ZrScV<sub>10</sub> (C2/m); DFT-r2SCAN; formation energy per atom 0.2 eV atom⁻¹